Computed values

Hf(OtBu)4 adsorbed on bare Cu(111), coverage 0.67 per nm², intact by rev-vdW-DF2 -> shortest Hf_ads–Cu_surf bond distance 2.98 Å